Crystal  System  Method  Remark  Result
hydroxylated (001) surface of anatase TiO₂ with 4.7 terminal OH groups per nm²  surface Ti atom (bonded to 6 O; 1.4 Å below the adsorbate-free surface's top heavy atom) beside intact adsorbed HfI4, coverage 0.78 per nm²  r²SCAN ΔSCF on r²SCAN+rVV10 geometries  its lab check passed, but had no case like this; the real surface's full reconstruction is left out; less sure, as electrons probably drifted into a level that the hole pulls down; less sure for a transition metal in a compound  core-level Ti 2p3/2 binding-energy shift (relative to the substrate's own line) -0.56 eV; final-state (screening) part of the Ti 2p3/2 shift (relative to the substrate's own line) 0.20 eV
bare TiN(100)  surface Ti atom (bonded to 5 N, and to Cl and W of the adsorbate; level with the adsorbate-free surface's top heavy atom) beside reacted WCl6 (split into Cl4W (on N and Ti) and 2 × Cl (on Ti)), coverage 0.86 per nm²  r²SCAN ΔSCF on r²SCAN+rVV10 geometries  its lab check passed, but had no case like this; other products may be lower  core-level Ti 2p3/2 binding-energy shift (relative to the substrate's own line) 0.10 eV; initial-state part of the Ti 2p3/2 shift (relative to the substrate's own line) 0.01 eV; final-state (screening) part of the Ti 2p3/2 shift (relative to the substrate's own line) 0.09 eV
pristine C54 TiSi₂(001)  surface Ti atom (bonded to 8 Si, and to Br of the adsorbate; 0.1 Å above the adsorbate-free surface's top heavy atom; one of 2 alike) beside reacted Br2 (split into 2 × Br (on Ti)), coverage 0.64 per nm²  r²SCAN ΔSCF on r²SCAN+rVV10 geometries  its lab check passed, but had no case like this; the thin slab distorts; the surface is metastable, as it has a lower form; other products may be lower  core-level Ti 2p3/2 binding-energy shift (relative to the substrate's own line) 0.89 eV; initial-state part of the Ti 2p3/2 shift (relative to the substrate's own line) 1.20 eV; final-state (screening) part of the Ti 2p3/2 shift (relative to the substrate's own line) -0.31 eV